Calculated properties

[r²SCAN+rVV10] C18H10F8N2O2 (C2/c): formation energy from the elements = -0.50 eV atom⁻¹
[r²SCAN+rVV10] Cs2Sb2Se5 (P-1): formation energy from the elements = -0.69 eV atom⁻¹
[DFT (r2SCAN)] ordered CaMg₀.₅Zn₁.₅Ag₂ (P4̄m2): formation energy from the elements = -0.20 eV atom⁻¹
[DFT (r2SCAN)] Ag₂AlS₃ (Imm2): formation energy from the elements = -0.56 eV atom⁻¹
[DFT (r2SCAN)] MnCoGe (P6̄2m): formation energy from the elements = -0.16 eV atom⁻¹
[DFT (r2SCAN)] ScTiRu₂ (Fm3̄m): formation energy from the elements = -0.70 eV atom⁻¹
[DFT (r2SCAN)] MnAu₇ (Fm3̄m): formation energy from the elements = -0.08 eV atom⁻¹
[DFT (r2SCAN)] YMg16Al12 (R3m): formation energy from the elements = -0.07 eV atom⁻¹
[r²SCAN+rVV10] BeGeSb₂ (I4̄2d): formation energy from the elements = 0.01 eV atom⁻¹
[DFT (r2SCAN)] Sr₂AuZn₇ (P4̄m2): formation energy from the elements = -0.30 eV atom⁻¹
[DFT (r2SCAN)] Ta₅WRu₄ (P4/mmm): formation energy from the elements = -0.33 eV atom⁻¹
[DFT (r2SCAN)] Au2CuSi (Imm2): formation energy from the elements = 0.02 eV atom⁻¹
[DFT (r2SCAN)] Ca₆VN₅ (P6₃/mcm): formation energy from the elements = -1.14 eV atom⁻¹
[DFT (r2SCAN)] Y₃Zn₃Si (Imm2): formation energy from the elements = -0.52 eV atom⁻¹
[DFT (r2SCAN)] CuAu₆Ga (I4/mmm): formation energy from the elements = -0.06 eV atom⁻¹
[DFT (r2SCAN)] La₇Ni₂S₂ (Imm2): formation energy from the elements = -0.88 eV atom⁻¹
[r²SCAN+rVV10] Pa2O2Cl5 (Cmmm): formation energy from the elements = -2.77 eV atom⁻¹
[DFT (r2SCAN)] NbO(PO4) (P4/n): formation energy from the elements = -2.69 eV atom⁻¹
[DFT (r2SCAN)] quaternary Heusler TaFeCoAl: formation energy from the elements = -0.38 eV atom⁻¹
[r²SCAN+U] K4CeHo3O8 (R-3m): formation energy from the elements = -3.08 eV atom⁻¹
[DFT (r2SCAN)] Na₂BiCuF₈ (P1̄): formation energy from the elements = -2.38 eV atom⁻¹
[r²SCAN+rVV10] RbAm₂SbS₈ (Cm): formation energy from the elements = -1.09 eV atom⁻¹
[r²SCAN+rVV10] CsCdRhBr₆ (P312): formation energy from the elements = -1.02 eV atom⁻¹
[DFT (r2SCAN)] Sc₂CuSi₃ (Fmmm): formation energy from the elements = -0.65 eV atom⁻¹